DFT results

We ran r2SCAN ΔSCF on an O atom (neighbours In at 2.14 Å (which has 5 O), In at 2.18 Å (5 O), In at 2.28 Å (6 O), In at 2.33 Å (6 O); 2.43 Å from the defect) at interstitial H (charge -1; as H on metal; nearest metals In at 1.9 Å, In at 1.9 Å, In at 2.1 Å, In at 3.0 Å and In at 3.2 Å) in amorphous In-Zn oxide (In:Zn = 5:1) (remark: not checked against measurements; a learned potential made the glass; usually not the lowest form at this charge; without the cell's charged background, about 0.2 eV higher per unit of positive charge) and found that its core-electron binding energy shift ΔCEBE of O 1s from the O mean in the defect-free film is 0.15 eV. When an O atom (neighbours Ga at 1.77 Å (which has 4 O), Zn at 1.94 Å (4 O), In at 2.15 Å (5 O); 1.8 Å from the defect) at an O vacancy (charge +2; the missing O was bonded to 1 In, 1 Ga and 1 Zn; nearest metals Ga at 2.2 Å, In at 2.3 Å, Zn at 2.3 Å, Zn at 2.7 Å and Zn at 3.2 Å) in melt-quenched amorphous InGaZnO4 (quench rate 3 K/ps) is calculated with HSE06 ΔSCF on r2SCAN geometries (remark: not checked against measurements; a learned potential made the glass; without the cell's charged background, about 0.2 eV higher per unit of positive charge), the core-electron binding energy shift ΔCEBE of O 1s from the O mean in the defect-free film is 0.42 eV. When an O atom (bonded to 4 Hf at 2.18 to 2.25 Å; 4.1 Å into the amorphous HfO2 from the electrode's outer plane) in a stack of W(110)/amorphous HfO2/W(110) stack is calculated with PBEsol ΔSCF on r2SCAN geometries (remark: atoms' shifts narrowly missed their lab check; one small model of the interface; the stack has a lower, rebuilt form; the shift's zero is unsure by a few tenths of an eV), the O 1s binding energy shift relative to the average in amorphous HfO2 at 3 to 5.5 Å from the metal is 0.18 eV, the initial-state component of the O 1s BE shift (vs. mean BE 3–5.5 Å from the metal in a-HfO2) is 0.02 eV and the O 1s final-state shift vs. the mean BE in a-HfO2 at 3–5.5 Å from the metal is 0.16 eV. When an O atom (in O3; bonded to O, and to Si of the surface) of reacted O3 (turned into CH3O3 (with CH3 from the slab, on Si)) on α-cristobalite SiO2(101) with OSiMe3 and OH coverages of 2.4 and 2.4 nm⁻² (0.61 nm⁻² coverage) is calculated with PBEsol ΔSCF on r2SCAN+rVV10 geometries (remark: not checked against measurements; one of several forms of this termination; other products may be lower; less sure, as electrons probably drifted into a level that the hole pulls down), the O 1s core-level shift with respect to O bound to another O in gaseous O3 is -4.12 eV. When an O atom (of a hydroxyl; neighbours In at 2.23 Å (which has 6 O), In at 2.25 Å (6 O), In at 2.36 Å (6 O); H at 0.989 Å; 0.99 Å from the defect) at interstitial H (charge +1; as a hydroxyl; nearest metals In at 2.6 Å, In at 2.7 Å, In at 2.8 Å, In at 2.9 Å and In at 3.0 Å) in amorphous indium gallium oxide with an atomic In:Ga ratio of 3:1 is calculated with r2SCAN ΔSCF (remark: a learned potential made the glass; includes a lasting rearrangement of the glass; without the cell's charged background, about 0.2 eV higher per unit of positive charge), the core-electron binding energy shift ΔCEBE of O 1s from the O mean in the defect-free film is 1.16 eV. When an O atom (of a hydroxyl; neighbours In at 2.15 Å (which has 6 O), In at 2.18 Å (6 O), In at 2.54 Å (6 O); H at 0.993 Å; 0.99 Å from the defect) at interstitial H (charge +1; as a hydroxyl; nearest metals In at 2.6 Å, Zn at 2.6 Å, In at 2.7 Å, In at 2.9 Å and In at 3.0 Å) in amorphous indium zinc oxide with an atomic In:Zn ratio of 1:1 is calculated with HSE06 ΔSCF on r2SCAN geometries (remark: a learned potential made the glass; includes a lasting rearrangement of the glass; without the cell's charged background, about 0.2 eV higher per unit of positive charge), the core-electron binding energy shift ΔCEBE of O 1s from the O mean in the defect-free film is 1.41 eV. When an O atom (bonded to 2 Si at 1.63 to 1.64 Å with an angle of 125°; 2.5 Å from the defect's centre; 1.1 Å into the amorphous SiO2 from the interface) at interstitial H (charge +1; 1.4 Å into the Si from the interface) in a stack of SiO2 on Si(110) is calculated with PBEsol ΔSCF on HSE06 geometries (remark: atoms' shifts narrowly missed their lab check; one small model of the interface), the O 1s chemical shift relative to the same atom in the absence of the defect is 0.60 eV, the ΔE_B^initial(O 1s) vs. the same atom without the defect is 0.62 eV and the final-state (screening) contribution to the O 1s binding energy shift relative to the same atom in the defect-free structure is -0.02 eV. We ran HSE06 ΔSCF on r2SCAN geometries on an O atom (neighbours Ga at 2.00 Å (which has 3 O), Ga at 2.04 Å (5 O), Ga at 2.05 Å (4 O), In at 2.21 Å (5 O); 2.58 Å from the defect) at an O vacancy holding one H (charge +1; as H on metal; the missing O was bonded to 3 Ga; nearest metals Ga at 2.0 Å, Ga at 2.2 Å, Ga at 2.7 Å, Ga at 3.0 Å and Ga at 3.3 Å) in amorphous indium gallium oxide with an atomic In:Ga ratio of 1:5 (remark: not checked against measurements; a learned potential made the glass; includes a lasting rearrangement of the glass; without the cell's charged background, about 0.2 eV higher per unit of positive charge) and found that its core-electron binding energy shift ΔCEBE of O 1s from the O mean in the defect-free film is 0.53 eV. When an O atom (bonded to 3 Hf at 2.02 to 2.29 Å; 2.1 Å from the defect's centre; 5.6 Å into the amorphous HfO2 from the interface) at an O vacancy (charge +2; 5.8 Å into the amorphous HfO2 from the interface) in a stack of amorphous InGa3Zn2O8 capped with amorphous HfO2 is calculated with PBEsol ΔSCF on HSE06 geometries (remark: atoms' shifts narrowly missed their lab check; one small model of the interface), the O 1s chemical shift relative to the same atom in the absence of the defect is 0.51 eV, the ΔE_B^initial(O 1s) vs. the same atom without the defect is 0.54 eV and the final-state (screening) contribution to the O 1s binding energy shift relative to the same atom in the defect-free structure is -0.03 eV. When an O atom (bonded to 3 Al at 1.82 to 1.88 Å; 6.5 Å into the amorphous Al2O3 from the interface) in a stack of Al2O3 (amorphous) on MoS2 (monolayer) is calculated with HSE06 ΔSCF on HSE06+D3(BJ) geometries (remark: atoms' shifts narrowly missed their lab check; one small model of the interface), the E_B − ⟨E_B⟩ for O 1s (average taken inside the amorphous Al2O3) is -0.59 eV. We ran r2SCAN ΔSCF on r2SCAN+rVV10 geometries on an O atom (bonded to 2 Si and Ti of the surface) of reacted O2 (split into 2 × O (on Si and Ti)) on bare C54-phase TiSi2(001) (0.64 nm⁻² coverage) (remark: not checked against measurements; the thin slab distorts; the surface is metastable, as it has a lower form; other products may be lower) and found that its O 1s BE shift from O with 2 bonded H neighbors in H2O vapor (WF of the adsorbate-free surface added) is -4.71 eV, its initial-state O 1s CLS vs O bonded to 2 H in H2O(g), after adding Φ of the adsorbate-free surface is 0.43 eV and its core-hole screening part of ΔE_B(O 1s) relative to O coordinated by 2 H in H2O(g), with the adsorbate-free work function Φ added is -5.14 eV. We ran PBEsol ΔSCF on HSE06 geometries on an O atom (bonded to 3 Al at 1.74 to 1.89 Å; 2.5 Å from the defect's centre; 5.1 Å into the amorphous Al2O3 from the interface) at an O vacancy (charge 0; 5.2 Å into the amorphous Al2O3 from the interface) in a stack of amorphous Al2O3 on amorphous InGa3Zn2O8 (remark: atoms' shifts narrowly missed their lab check; one small model of the interface) and found that its O 1s chemical shift relative to the same atom in the absence of the defect is -0.06 eV, its ΔE_B^initial(O 1s) vs. the same atom without the defect is 0.25 eV and its final-state (screening) contribution to the O 1s binding energy shift relative to the same atom in the defect-free structure is -0.31 eV. When an O atom (bonded to 1 H at 1.00 Å and 3 Hf at 2.14 to 2.34 Å; bonded to the added H; 4.2 Å into the amorphous HfO2 from the interface) at interstitial H (charge +1; 4.7 Å into the amorphous HfO2 from the interface) in a stack of amorphous HfO2 on amorphous Al2O3 is calculated with r2SCAN ΔSCF on HSE06 geometries (remark: atoms' shifts narrowly missed their lab check; one small model of the interface), the O 1s chemical shift relative to the same atom in the absence of the defect is 1.88 eV. When an O atom (bonded to C; one of 3 alike) of intact adsorbed Co(CO)3(NO) on clean Si-Co-Si trilayer-terminated CoSi2(111) (0.91 nm⁻² coverage) is calculated with r2SCAN ΔSCF on r2SCAN+rVV10 geometries (remark: not checked against measurements; at best metastable, as a reacted form is lower), the O 1s binding energy plus the adsorbate-free surface's work function minus the 1s binding energy of O bonded to C in gaseous Co(CO)3(NO) is -1.95 eV, the initial-state contribution to the oxygen 1s chemical shift from oxygen bonded to carbon in Co(CO)3(NO) vapour, corrected by adding the adsorbate-free substrate's work function is 0.30 eV and the electronic relaxation part of the work-function-corrected oxygen 1s XPS shift vs. O attached to C in Co(CO)3(NO) vapour (Φ of the adsorbate-free surface added) is -2.25 eV. We ran PBEsol ΔSCF on r2SCAN geometries on the oxygen–hydrogen complex (O_i–H_i) in 4H-carborundum in No. 186 (4H polytype, charge -1, atom: O with 1 C at 1.41 Å and 1 Si at 1.63 Å, part of the defect) (remark: such values missed their lab check) and found that its O 1s XPS chemical shift vs. O on the C site (q = +2) is -2.89 eV. When an O atom (of a hydroxyl; neighbours Zn at 2.04 Å (which has 4 O), Zn at 2.06 Å (3 O), Zn at 2.10 Å (5 O); H at 0.970 Å; 0.97 Å from the defect) at interstitial H (charge -1; as a hydroxyl; nearest metals Zn at 2.5 Å, Zn at 2.5 Å, Zn at 2.6 Å, Zn at 2.6 Å and In at 2.7 Å) in amorphous indium zinc oxide with an atomic In:Zn ratio of 1:2 is calculated with r2SCAN ΔSCF (remark: a learned potential made the glass; it may ionize in a larger cell; metals trap two of the electrons, and in HSE06 such forms are almost never as stable as charge +1; without the cell's charged background, about 0.2 eV higher per unit of positive charge), the core-electron binding energy shift ΔCEBE of O 1s from the O mean in the defect-free film is 1.44 eV. We ran PBEsol ΔSCF on HSE06 geometries on an O atom (bonded to 2 Si at 1.57 to 1.58 Å with an angle of 156°; 3.8 Å from the defect's centre; 2.8 Å into the amorphous SiO2 from the interface at the Si face (0001) of 4H-SiC) at a Si dangling bond (backed by three C) with added F (charge 0; 0.1 Å into the amorphous SiO2 from the interface at the Si face (0001) of 4H-SiC) in a stack of model 3 of a 4H-SiC slab with SiO2-covered polar surfaces (remark: atoms' shifts narrowly missed their lab check; one small model of the interface) and found that its O 1s BE shift (reference: mean peak position inside the amorphous SiO2, defect absent) is -0.54 eV, its O 1s initial-state shift with respect to the average binding energy in the interior of the amorphous SiO2 without the defect is -0.52 eV and its O 1s final-state shift, referenced to the mean peak position in the interior of the pristine amorphous SiO2 is -0.02 eV. We ran HSE06 ΔSCF on an O atom (bonded to 2 Ga at 1.82 to 1.90 Å and 1 Zn at 1.97 Å; 7.0 Å into the amorphous InGaZnO4 from the interface) in a stack of bilayer model 2 of a-SiO2 on top of a-InGaZnO4 (remark: atoms' shifts narrowly missed their lab check; one small model of the interface) and found that its E_B − ⟨E_B⟩ for O 1s (average taken inside the amorphous InGaZnO4) is -0.28 eV. When an O atom (bonded to H and C, and to Ru of the surface; donating an H bond to O) of intact adsorbed MeOH on Ru(0001), with a quarter layer of O in hcp hollows (2×2) (coverage 0.99 per nm²) is calculated with RPBE ΔSCF on r2SCAN+rVV10 geometries (remark: not checked against measurements), the core-level O 1s binding-energy shift (relative to O bonded to H and C in gaseous MeOH, after adding the adsorbate-free surface's work function) is -0.83 eV. When the hydrogen–phosphorus complex (H_i–P_Si) in sinoite (disilicon dinitride oxide) (charge -2, atom: O with 1 Si at 1.55 Å, 1.6 Å from the defect) is calculated with r2SCAN ΔSCF (remark: such values missed their lab check), the O 1s core-level shift relative to the perfect crystal is -4.52 eV, the initial-state O 1s binding-energy shift with respect to the pristine crystal is -4.03 eV and the final-state contribution to the O 1s core-level shift relative to the perfect crystal is -0.49 eV. We ran r2SCAN ΔSCF on HSE06 geometries on an O atom (bonded to 3 Si at 1.82 to 1.83 Å; 5.0 Å from the defect's centre; 3.3 Å into the amorphous SiO2 from the interface) at an O vacancy (charge +2; 0.5 Å into the monoclinic HfO2 from the interface) in a stack of monoclinic HfO2(001) on amorphous SiO2 (remark: atoms' shifts narrowly missed their lab check; one small model of the interface; atoms move off their sites; not converged with the cell's size) and found that its O 1s chemical shift relative to the same atom in the absence of the defect is 2.55 eV. We ran r2SCAN ΔSCF on HSE06 geometries on an O atom (bonded to 3 Al at 1.74 to 1.94 Å; 1.3 Å into the amorphous Al2SiO5 from the interface at the N face (000-1) of GaN) in a stack of Al2SiO5 on GaN(0001) (remark: atoms' shifts narrowly missed their lab check; one small model of the interface) and found that its E_B − ⟨E_B⟩ for O 1s (average taken inside the amorphous Al2SiO5) is -0.11 eV. When an O atom (bonded to H and C; donating an H bond to O) of intact adsorbed CF3COOH on Mo(110)-(2×1) with 0.5 ML of O in threefold hollow sites (0.89 nm⁻² coverage) is calculated with RPBE ΔSCF on r2SCAN+rVV10 geometries (remark: not checked against measurements; at best metastable, as a reacted form is lower), the O 1s core-electron binding energy shift (ΔCEBE) from the O with bonded neighbours H and C in CF3COOH vapour, once the pre-adsorption work function is added to the surface value is -3.21 eV. We ran HSE06 ΔSCF on an O atom (bonded to 1 Si at 1.59 Å and 1 Zr at 2.01 Å with an angle of 160°; 0.1 Å into the amorphous ZrO2 from the SiO2/ZrO2 interface nearest the channel's lower face) in a stack of ZrO2 on Si(001) with an interfacial SiO2 layer (remark: atoms' shifts narrowly missed their lab check; one small model of the interface; includes this model's interface dipole) and found that its O 1s binding energy minus its mean inside the amorphous SiO2 on the top side of the channel is -1.07 eV. We ran PBEsol ΔSCF on r2SCAN+rVV10 geometries on an O atom (bonded to H and C, and to Ta of the surface) of intact adsorbed iPrOH on clean (100) facet of the cubic polymorph of TaN (distorted structure) (0.65 nm⁻² coverage) (remark: not checked against measurements; the thin slab distorts; the surface is metastable, as it has a lower form; the slab is probably too thin, so it may be 0.4 eV off) and found that its core-level O 1s binding-energy shift (relative to O bonded to H and C in gaseous iPrOH, after adding the adsorbate-free surface's work function) is -0.79 eV. When an O atom (neighbours Ga at 2.01 Å (which has 5 O), In at 2.20 Å (5 O), In at 2.20 Å (5 O), In at 2.27 Å (5 O)) in a-InGaZnO (In:Ga:Zn = 3:1:1) (non-defective cell, melt-quench realization 3) is calculated with LAK ΔSCF on r2SCAN geometries (remark: not checked against measurements; a learned potential made the glass), the core-electron binding energy shift ΔCEBE of O 1s from the O mean in the defect-free film is -0.07 eV. We ran HSE06 ΔSCF on r2SCAN geometries on an O atom (neighbours Ga at 1.88 Å (which has 5 O), In at 2.09 Å (5 O), In at 2.23 Å (6 O)) in a-InGaZnO (In:Ga:Zn = 2:2:1) (non-defective cell, melt-quench realization 1) (remark: not checked against measurements; a learned potential made the glass) and found that its core-electron binding energy shift ΔCEBE of O 1s from the O mean in the defect-free film is -0.44 eV. We ran HSE06 ΔSCF on r2SCAN geometries on an O atom (of a hydroxyl; neighbours Ga at 2.03 Å (which has 5 O), Ga at 2.05 Å (5 O), Zn at 2.22 Å (5 O); H at 0.981 Å; 0.98 Å from the defect) at interstitial H (charge +1; as a hydroxyl; nearest metals Ga at 2.4 Å, Ga at 2.4 Å, Zn at 2.4 Å, Ga at 2.7 Å and Zn at 2.9 Å) in a-InGaZnO (In:Ga:Zn = 1:2:1) (remark: a learned potential made the glass; without the cell's charged background, about 0.2 eV higher per unit of positive charge) and found that its core-electron binding energy shift ΔCEBE of O 1s from the O mean in the defect-free film is 1.00 eV. When interstitial O in β-Ga2O3 in C2/m (charge -2, atom: O with 4 Ga at 2.03 to 2.10 Å and 3 O at 2.38 to 2.41 Å, part of the defect) is calculated with r2SCAN ΔSCF (remark: such values missed their lab check), the O 1s core-level shift with respect to the site-averaged pristine bulk value is -2.35 eV, the initial-state term of ΔE_B(O 1s) (reference: mean over O sites in the perfect lattice) is -2.08 eV and the ΔE_B(O 1s) due to final-state effects (vs. site-averaged O in the pristine host) is -0.27 eV. When a vacancy of O in wurtzite BeO in P63mc (charge -2, atom: O with 3 Be at 1.54 to 1.60 Å, 2.9 Å from the defect) is calculated with PBEsol ΔSCF on r2SCAN geometries (remark: such values missed their lab check), the O 1s core-level shift relative to the perfect crystal is -2.67 eV. We ran r2SCAN ΔSCF on an O atom (of a hydroxyl; neighbours Ga at 1.88 Å (which has 4 O), Zn at 1.99 Å (3 O); H at 0.983 Å; 0.98 Å from the defect) at an O vacancy holding two H (charge +2; as one H on metal and a hydroxyl; the missing O was bonded to 2 In and 2 Zn; nearest metals Zn at 1.8 Å, In at 2.1 Å, In at 2.4 Å, Zn at 3.0 Å and Ga at 3.4 Å) in amorphous In-Ga-Zn oxide (In:Ga:Zn = 1:1:2) (remark: a learned potential made the glass; without the cell's charged background, about 0.2 eV higher per unit of positive charge) and found that its core-electron binding energy shift ΔCEBE of O 1s from the O mean in the defect-free film is 1.45 eV. We ran PBEsol ΔSCF on r2SCAN+rVV10 geometries on an O atom (in Cl2HMoO; bonded to Mo) of reacted MoO2Cl2 (split into Cl2HMoO (with H from the slab, on Ge) and O (on Si)) on dimerized (100) surface of Si0.5Ge0.5 with (2×1) periodicity and one hydrogen atom adsorbed on each dimer atom (0.82 nm⁻² coverage) (remark: not checked against measurements; one random arrangement of the alloy; other products may be lower; less sure, as electrons probably drifted into a level that the hole pulls down) and found that its O 1s core-level shift (CLS) from the line of O bound to Mo in gas-phase MoO2Cl2 is -2.34 eV.